Calculated properties

Compound & Space group & Functional & a-axis lattice constant [angstrom] & Unit-cell parameter b [angstrom] & Cell length c [angstrom] & Volumetric mass density [g/cm3] & Mean NN distance [angstrom] & Mean nearest-neighbour (NN) distance of tellurium for a coordination number of 3 [angstrom] \\
\hline
BaTeS3 & Pnma & GGA-PBEsol & 7.149 & 6.848 & 10.98 & 4.462 & 2.568 & 2.405 \\